Simulation summary

r²SCAN+rVV10 predicts that a film of monoclinic Al2O3 (100) on Ru (10-10) (remark: an idealized interface; this method failed its lab check) has an inverse interface capacitance (electronic and ionic response) of -0.2 m²/F and a relaxed-ion EOT penalty of -0.1 Å.
r²SCAN+rVV10 with HSE06 band edges predicts that a Tl (0001) coating on TiO2-ended cubic perovskite-type SrTiO3 (001) has a barrier height ΦBn of 0.17 eV.
r²SCAN with HSE06 band edges gives the interface between Re and c-BN (001) (remark: this method failed its lab check) a barrier height ΦBn of 3.23 eV and a barrier height ΦBp of 2.55 eV.
r²SCAN+rVV10 with HSE06 band edges gives Bi2Ti4O11 (100) covered by cubic ZnS (100) a valence band offset Ev(ZnS) − Ev(Bi2Ti4O11) of 1.46 eV and a conduction band offset Ec(ZnS) − Ec(Bi2Ti4O11) of 1.31 eV.
r²SCAN+rVV10 predicts that SnS/MoS2 bilayer has a binding energy Eb of 19.63 meV Å⁻², a vdW gap width of 3.313 Å and an interfacial dipole shift of -0.174 eV.
r²SCAN+rVV10 gives Fm-3m LaSe(100) on I4/mcm Ta2B(211) a separation work of 2.23 J m-2, a smallest cross-interface atomic separation of 2.57 Å and a V_CPD of -2.24 eV.
r²SCAN gives V3Rh on O-terminated diamond(001) a γ_int of -4.51 J m-2.
r²SCAN gives Ir2Si on Si(001), with segregated Bi a γ_int of 0.20 J m-2.
HSE06+SOC gives the In0.125Ga0.875As0.6875Sb0.3125/GaAs heterojunction, pseudomorphic on GaAs(001) a conduction band offset Ec(GaAs) − Ec(In0.125Ga0.875As0.6875Sb0.3125) of 0.038 eV, a valence band offset Ev(In0.125Ga0.875As0.6875Sb0.3125) − Ev(GaAs) of 0.521 eV, a theoretical energy gap of In0.125Ga0.875As0.6875Sb0.3125 of 0.745 eV and a theoretical energy gap of GaAs of 1.304 eV.
r²SCAN with HSE06 band edges predicts that the interface between NbPt2 and Ge (100) (remark: this method failed its lab check) has a barrier height ΦBn of 0.66 eV and a barrier height ΦBp of -0.01 eV.
r²SCAN predicts that Al3Sb on amorphous Al2O3 (remark: a learned potential made the glass; this method failed a lab check: effective work function on HfO₂) has a gate electrode EWF of 3.772 eV.
r²SCAN+rVV10 predicts that a film of RuAl (110) on CuInO2 (01-12) has a smallest cross-interface atomic separation of 1.84 Å and an interface dipole (ID) of 0.64 eV.
r²SCAN+rVV10 predicts that a film of ferroelectric orthorhombic ZrO2 (110) on Sr3BiN (110) has a separation work of 1.33 J m-2, a smallest cross-interface atomic separation of 2.47 Å and an interface dipole (ID) of 0.54 eV.
r²SCAN+rVV10 with HSE06 band edges gives P21/m NbSe3(001) on Cm AlGa3N4(010) [wurtzite (11-20)] (remark: this method failed a lab check: a barrier's change between two metals on one substrate) a barrier height ΦBn of 1.72 eV and a barrier height ΦBp of 2.01 eV.
r²SCAN+rVV10 gives R-3m Ca2PI(10-14) on P4/nmm LaOBr(001) a separation work of 0.21 J m-2, a smallest cross-interface atomic separation of 3.50 Å and an interface dipole (ID) of 0.19 eV.
r²SCAN+rVV10 with HSE06 band edges gives the HfB2 (10-11)/TbAsO4 (110) interface (remark: this method failed a lab check: a barrier's change between two metals on one substrate; 4f levels left out) a barrier height ΦBn of 2.16 eV and a barrier height ΦBp of 3.84 eV.
r²SCAN gives the interface between PtSi and Si (111), with segregated Sr a γ_int of 0.47 J m-2.
r²SCAN+rVV10 predicts that a film of CuAl2 (110) on CaPdF6 (01-12) has a smallest cross-interface atomic separation of 1.69 Å and an interface dipole (ID) of -3.29 eV.
r²SCAN+rVV10 gives a film of V3B2 (100) on BaS3 (100) a smallest cross-interface atomic separation of 1.87 Å and an interface dipole (ID) of -0.56 eV.
r²SCAN+rVV10 predicts that a film of BaWO4 (001) on rhombohedral LaAlO3 (01-12) has a smallest cross-interface atomic separation of 2.00 Å.
r²SCAN+rVV10 with HSE06 band edges gives Cu2ZnSiTe4 (001) covered by Sc2O2S (0001) a valence band offset Ev(Sc2O2S) − Ev(Cu2ZnSiTe4) of -2.02 eV and a conduction band offset Ec(Sc2O2S) − Ec(Cu2ZnSiTe4) of 0.35 eV.
r²SCAN+rVV10 predicts that a film of SrF2 (111) on Fe (111) (remark: an idealized interface; this method failed its lab check) has an inverse interface capacitance (electronic and ionic response) of -0.8 m²/F and a relaxed-ion EOT penalty of -0.3 Å.
dielectric-dependent PBE0 predicts that a film of a-InLuO3 on GaN (remark: a learned potential made the glass) has a theoretical Eg,ins of 3.678 eV.
r²SCAN+rVV10 gives a film of Zr (0001) on Ag2MoO4 (111) a smallest cross-interface atomic separation of 2.00 Å and an interface dipole (ID) of -1.62 eV.
r²SCAN with HSE06 band edges gives the interface between PtTe2 and Ge (100) (remark: this method failed its lab check) a barrier height ΦBn of 0.43 eV and a barrier height ΦBp of 0.22 eV.
r²SCAN with HSE06 band edges gives the interface between BeCu and β-Ga2O3 (100) (remark: this method failed its lab check) a barrier height ΦBn of 0.02 eV and a barrier height ΦBp of 4.16 eV.
r²SCAN+rVV10 predicts that a film of Pt2Si (100) on Zn2SnO4 (001) [spinel (100)] has a smallest cross-interface atomic separation of 1.66 Å and an interface dipole (ID) of 0.98 eV.
r²SCAN+rVV10 predicts that an Os (0001) coating on zircon-type YVO4 (110) has an interfacial spacing d of 1.79 Å.
r²SCAN+rVV10 gives a film of LaOF (101) on Mo (110) (remark: this method missed its lab check) an ion-clamped dielectric constant of the film perpendicular to its plane of 3.42.
r²SCAN+rVV10 predicts that a film of Sn (100) on Zr3Te (101) has a separation work of 2.02 J m-2, a smallest cross-interface atomic separation of 2.85 Å and a V_CPD of 0.57 eV.
r²SCAN+rVV10 gives a film of NiSi2 (111) on Ag (111) a separation work of 2.07 J m-2, a smallest cross-interface atomic separation of 2.44 Å and a V_CPD of 0.17 eV.
HSE06+SOC predicts that the InGaAs (In fraction 0.3125)/InAlP (In fraction 0.8125) heterojunction, pseudomorphic on In0.3125Ga0.6875As(001) has a conduction band offset Ec(In0.8125Al0.1875P) − Ec(In0.3125Ga0.6875As) of 0.480 eV, a valence band offset Ev(In0.3125Ga0.6875As) − Ev(In0.8125Al0.1875P) of 0.559 eV, a theoretical energy gap of In0.3125Ga0.6875As of 0.793 eV and a theoretical energy gap of In0.8125Al0.1875P of 1.832 eV.